Simulation summary

[DD-r2SCANH] GaB5N4P2 [P-6m2]: theoretical band gap = 1.57 eV
[BEEF-vdW] orthorhombic BiZr₅ [Cmmm]: theoretical band gap = 0.00 eV
[HISS] monoclinic Sn₂AgNi₃Sb [Cm]: theoretical band gap = 0.00 eV
[HSE] trigonal Pt₂Sn₂TiS₁₀ [P3m1]: theoretical band gap = 0.80 eV
[HSE] titanite-type CaGe₂O₅ [C2/c], (100) biaxial strain, ε∥ = +2.4%, ε⊥ = 0: theoretical band gap = 4.00 eV
[GGA-PBEsol] tetragonal Ga₂Al₄IrCe [P4/mmm], at the lattice parameters of CeIrAl₄Si₂: theoretical band gap = 0.00 eV
[revPBE0] orthorhombic lead carbonate (PbCO₃) [Pmmn], pressure: 8 GPa: theoretical band gap = 5.72 eV [experimental value: PbCO3 (Pnma) at ambient pressure: band gap 4.4 eV]
[HSE] trigonal AlFeNaH₆ [P312], biaxial ε∥ = -1.5%, (0001) plane: theoretical band gap = 3.58 eV